Calculated properties

- SiO₂(101) (α-cristobalite, 4.9 single silanols/nm²), band of the Si-O stretch of O bonded to La and Si (the lower in wavenumber of 2 such; one mode per cell) at the reacting site before the step La-O-H* + HfCl4 → La-O-HfCl3* + HCl (earlier: LaCp3 binds at O-H and loses Cp as CpH, then H2O replaces the grafted group's Cp with OH, releasing CpH (twice)), lateral cell size 1.6 nm²: PBEsol (remark: other bonds also changed, which the equation doesn't show) average length of the stretching bonds 1.588 Å
- hydroxylated monoclinic HfO₂(001) slab carrying 7.6 bridging OH groups per square nanometer, band of the antisymmetric Hf-O stretch of OH bonded to two Hf (3 modes per cell) at the reacting site after the step O-H* + HfCl4 → O-HfCl3* + HCl, lateral cell size 1.1 nm²: rev-vdW-DF2 (remark: the product may have lower forms) average length of the stretching bonds 2.127 Å